Simulation summary

Within optB86b-vdW, Ca2Pd2Bi in P4/mbm is found to have an electronic DOS in a window of about ±0.2 eV centered on the Fermi energy of 0.425 states/eV per atom.
trigonal Ti3GaCN in No. 164 was studied in DFT-r2SCAN, where its unit-cell parameter a equals 3.049 Å and its unit-cell parameter c equals 18.09 Å.